Calculated properties

Q: What does r²SCAN give for LiFeAlH6 (0001) in R3 (NSP calculation) (remark: may be polar)?
A: The specific surface energy is 0.66 J m-2.

Task: estimate the r2SCAN+U result for the (010) surface of MnFe6In3GaTiO18 in Pnn2 (remark: may be polar).
Answer: specific surface energy 0.98 J m-2

Task: estimate the r²SCAN result for Rb3AsTeS3 (011) in Pnma.
Answer: specific surface energy 0.18 J m-2

Task: estimate the r²SCAN result for LiBa2BrO6 (210) in Fm-3m.
Answer: specific surface energy 0.83 J m-2

Task: estimate the r²SCAN result for Ti2MoFe6 (0001) in P6_3/mmc.
Answer: specific surface energy 2.69 J m-2

Task: estimate the r²SCAN result for the (110) surface of BeSnP2 in I-42d.
Answer: specific surface energy 1.00 J m-2

Q: What does r²SCAN give for Co2AsP (101) in P2_1/m?
A: The specific surface energy is 1.23 J m-2.

Task: estimate the r²SCAN result for Hf3Ti4Fe16Sb (210) in P-43m.
Answer: specific surface energy 2.48 J m-2